Simulation summary

Crystal & Case & Theory & Remark & out-of-plane electric field in the film (negative when opposite to the polarization) [MV/cm] \\
\hline
MFM capacitor at V = 0 (film: Pca21 Hf$_{0.5}$Zr$_{0.5}$O$_{2}$ (001), both electrodes: W (110)) & thickness 8 cation layers, ordered alloy, in-plane biaxial strain -2%, bcc-W strained to the film's lattice, single domain, abrupt interfaces, cubic fluorite as the polarization reference & r²SCAN+rVV10 & not checked against measurements & 2.2 \\